## As3TeY4 [P6_3/mmc, No. 194], neutral vacancy on the As sublattice (site 2 of 2), supercell size: 48 atoms
r2SCAN-L results
electronic density of states near the Fermi level (within about 0.4 eV): 0.318 states/eV per atom

## CaIn9Y2 [P4/mmm, No. 123], substitutional Mg impurity at the In site (site 1 of 4), 1 in every 18 substituted
r2SCAN results
electronic density of states near the Fermi level (within about 0.4 eV): 0.401 states/eV per atom

## NiSb3Zr5 [P6_3/mcm, No. 193], substitutional Sc impurity at the Zr site (8-fold site), 1 in every 20 substituted
r2SCAN+SOC results
electronic density of states near the Fermi level (within about 0.4 eV): 0.631 states/eV per atom

## LaNb2Ni9 [C2/m, No. 12]
HSE06 results
electronic density of states near the Fermi level (within about 0.4 eV): 0.719 states/eV per atom

## Sc2BiTe [C2/m]
TM results
electronic density of states near the Fermi level (within about 0.4 eV): 0.582 states/eV per atom

## HfP2Sc2 [P4/mbm, No. 127], substitutional Cl impurity at the P site, 1 in every 16 substituted
r2SCAN results
electronic density of states near the Fermi level (within about 0.4 eV): 0.661 states/eV per atom

## GaIrZr4 [I422, No. 97], neutral antisite Zr on the Ir sublattice, supercell size: 24 atoms
rev-vdW-DF2 results
electronic density of states near the Fermi level (within about 0.4 eV): 1.069 states/eV per atom

## Ca3La3Pd4 [C2]
r2SCAN+SOC results
electronic density of states near the Fermi level (within about 0.4 eV): 0.726 states/eV per atom

## NbSe5Te3W3 [Cm, No. 8], neutral vacancy on the Se sublattice (site 1 of 5), supercell size: 24 atoms
rVV10 results
remark: doubtful: it relaxed to a cell whose proportions differ from the given one's by over 8%
electronic density of states near the Fermi level (within about 0.4 eV): 0.352 states/eV per atom

## AuPt4Zn3 [Fmm2, No. 42]
LDA results
electronic density of states near the Fermi level (within about 0.4 eV): 0.407 states/eV per atom

## AuIn3Zr4 [P4/mmm, No. 123]
r2SCAN results
electronic density of states near the Fermi level (within about 0.4 eV): 0.623 states/eV per atom

## V5Cr [P63/mmc]
BEEF-vdW results
electronic density of states near the Fermi level (within about 0.4 eV): 0.765 states/eV per atom

## D019 Fe3Ga, substitutional Li impurity at the Ga site, 1 in every 6 substituted
HSE06 results
electronic density of states near the Fermi level (within about 0.4 eV): 0.365 states/eV per atom
degree of spin polarisation around E_F: -44.94 %
total spin moment per cell: 49.83 μB
maximum spin magnetic moment on a single atom: 2.962 μB

## Mo3S6Te2Ti [P1, No. 1], neutral vacancy on the Mo sublattice (site 3 of 3), supercell size: 24 atoms
HSE06+D3(BJ) results
remark: doubtful: the cell, or its vacuum, may be too small for this result
electronic density of states near the Fermi level (within about 0.4 eV): 0.347 states/eV per atom

## RuIr2Cu2Al4 [C2], Mn substituting for Ru, 1 in 4
HSE06 results
electronic density of states near the Fermi level (within about 0.4 eV): 0.402 states/eV per atom
degree of spin polarisation around E_F: -4.92 %
total spin moment per cell: 4.919 μB
maximum spin magnetic moment on a single atom: 3.619 μB

## BaPt2Zn2 [I4/mmm, No. 139]
r2SCAN+SOC results
electronic density of states near the Fermi level (within about 0.4 eV): 0.367 states/eV per atom

## CoCuPdSn [P3m1, No. 156]
HSE12s results
electronic density of states near the Fermi level (within about 0.4 eV): 0.404 states/eV per atom

## Hf3Zr3Ir4Cu2 [C2/m]
r2SCAN results
electronic density of states near the Fermi level (within about 0.4 eV): 0.581 states/eV per atom

## TiNi3 [C2/m], Co substituting for Ni (site 1 of 2), 1 in 27
BEEF-vdW results
remark: doubtful: the average over energy may be far from the value at the Fermi level itself, and can even change the other way
electronic density of states near the Fermi level (within about 0.4 eV): 0.464 states/eV per atom

## BaCoTaO5 [C2/c]
N12 results
electronic density of states near the Fermi level (within about 0.4 eV): 0.333 states/eV per atom
degree of spin polarisation around E_F: -89.58 %
maximum spin magnetic moment on a single atom: 2.687 μB

## Pd3SiSr [P4/nmm, No. 129]
PBEsol results
electronic density of states near the Fermi level (within about 0.4 eV): 0.384 states/eV per atom

## Ni6AuAg3In2 [P3m1]
HISS results
electronic density of states near the Fermi level (within about 0.4 eV): 0.414 states/eV per atom

## N2Pd9Te16 [C2/m, No. 12], two solute atoms near each other
rev-vdW-DF2 results
electronic density of states near the Fermi level (within about 0.4 eV): 0.513 states/eV per atom

## CuGa4Rh3 [C2/m, No. 12], substitutional Co impurity at the Rh site (12-fold site), 1 in every 12 substituted
HSE12s results
electronic density of states near the Fermi level (within about 0.4 eV): 0.196 states/eV per atom